[PBEsol+DMFT] Co2PdCu2 (C2/m): largest lasting moment of a d shell in the paramagnet = 1.208 μB, largest instantaneous moment of a d shell = 1.724 μB, mass enhancement of the quasiparticles = 3.193
[PBEsol+DMFT] VSi7C8 (P3m1): largest lasting moment of a d shell in the paramagnet = 0.262 μB, largest instantaneous moment of a d shell = 1.692 μB, mass enhancement of the quasiparticles = 1.209